First-principles data

Calculations on Sr3TaAs3O in Pnma with r²SCAN+rVV10 yield a largest eigenvalue of κ$_{lat}$ (r2SCAN, phonon BTE, T = 300 K) of 4.30 W m⁻¹ K⁻¹.
With r2SCAN, we obtain for Cu$_{3}$TaTe$_{2}$Se$_{2}$ in Cmm2, #35 (temperature: 300) a largest eigenvalue of κ$_{lat}$ (r2SCAN, phonon BTE, T = 300 K) of 4.36 W m⁻¹ K⁻¹, a κ$_{L}$ (avg., isotopically pure, 300 K, r2SCAN-BTE) of 4.24 W m⁻¹ K⁻¹, a four-phonon scattering fraction for heat-carrying modes at 300 K from the Boltzmann transport equation with r2SCAN of 7.0 %, a phonon mean-free-path at a normalised accumulated thermal conductivity of 0.5 at 300 K (Peierls–Boltzmann equation, r²SCAN) of 88.7 nm, a BTE-calculated LTC along the a axis at 300 K using r2SCAN of 4.36 W m⁻¹ K⁻¹ and a κ$_{L}$ along b at 300 K (r2SCAN, phonon BTE) of 4.22 W m⁻¹ K⁻¹.